Formula; Symmetry; Theory; Remark; Energy relative to the composition-weighted average of LiOH and LiSH in their Ama2 forms [meV per atom]
monoclinic Li₄S₃OH₄; Pm, No. 6; GGA-PBEsol; doubtful: the cell and its end members may not have kept one structure; 19.03
orthorhombic Li₂SOH₂; Pmn2₁, No. 31; RPA@r2SCAN; -; 25.17